DFT results

intermetallic TiIrZnAl (F-43m) / rVV10 / lowest optical phonon frequency at Γ (imaginary shown as negative) 120.5 cm-1